Simulation summary

| compound | symmetry | case | method | remark | cell length a [angstrom] | unit-cell edge length b [angstrom] | lattice parameter c [angstrom] |
|---|---|---|---|---|---|---|---|
| Ag$_{5}$Al | Pmmn | point defect Ge$_{\mathrm{Al}}$, 1 in 4 | r²SCAN | doubtful: the k-mesh, or the interpolation on it, may be too coarse | 4.010 | 8.800 | 5.780 |